Calculated properties

Mg-doped GaAlAs₂ (P-4m2, 6.25% of Ga sites substituted, 6.8×10²⁰ cm⁻³), ordered alloy supercell, periodic charge-neutral doping, pristine r2SCAN lattice constants, SOC not included
functional: r²SCAN
remark: not checked against measurements
position of the Γ conduction-band minimum relative to Ec before doping: 0.074 eV
Δ(EΓ − Ec) of the Γ conduction valley on doping: 0.043 eV
undoped-host energy of the Γ–M conduction valley 0.94 of the way from Γ toward M, measured from the CBM: 0.304 eV
doping-induced change in the energy of the conduction valley at 0.94 of the way along Γ→M relative to the CBM: -0.004 eV